Simulation summary

We ran CCSD(T)//ωB97X-D3(BJ) on electron-impact dissociative attachment of SiHFCl2 gas forming SiHFCl and Cl⁻ (remark: not checked against measurements) and found that its 0 K thermochemical limit for the reaction is 1.36 eV.

We ran r²SCAN+rVV10 on the reaction Ge2H6(g) → GeH3* + GeH3* (dissociative adsorption) at the two atoms of one dimer (bare Ge and bare Ge) on Ge(001)-(2×1):Cl surface, apart from the reacting sites (in-plane supercell area 2.56 nm²) (remark: not checked against measurements) and found that its adsorption energy of the reactant before it reacts (negative values mean binding) is -0.85 eV and its reaction energy relative to the separated reactants is -2.22 eV.

When the 3SSF (9,3) on (0001) in hexagonal CSi (space group P63mc) (6H, Zhdanov sequence along the outward normal of the Si face) is calculated with PBEsol on r²SCAN geometries (remark: not checked against measurements), the fault energy per unit area is 28.7 mJ/m².

We ran r²SCAN on an O atom (bonded to 3 In and 1 Zn at 1.97 to 2.31 Å) in amorphous oxide with a metal composition of In:Ga:Zn = 5:1:3 (quenched structure 3, no defects) (remark: such values missed their lab check; a learned potential made the glass) and found that its ¹⁷O NMR quadrupolar coupling parameter C_Q is -1.72 MHz and its EFG tensor asymmetry is 0.51.